formula, symmetry, system, functional, remark, computed band gap [eV]
TiPdNiAu(100) surface, I-4m2, thickness t = 7.7 Å, r²SCAN+rVV10, -, 0.00
PuOI, P4/nmm, "isolated sheet, 2L", LDA+U, doubtful, 0.00
LaIrRhAs2(100) surface, P4/nmm, thickness t = 4.3 Å, HSE06, -, 0.00
Au2Cu, -, "slab cut parallel to the (001) plane, approximately 11 Å thick", HSE06, -, 0.00